Calculated properties

hexagonal Co₃ScB₂ [P6/mmm] | AM05 | near-Fermi-level density of states (DOS, window half-width ≈ 0.4 eV) 0.620 states/eV per atom